Calculated properties

reaction RuO(tmm)* → Ru(tmm)* + O* on Ru(10-11), tmm: trimethylenemethane / rev-vdW-DF2 / Ru-O separation at the saddle point for the dissociating bond: 2.28 Å / ν_imag of the transition state (magnitude, slab frozen): 110 cm⁻¹ / q_Bader(ads) at the TS: -1.06 e / ΔZPE‡ (forward): -0.03 eV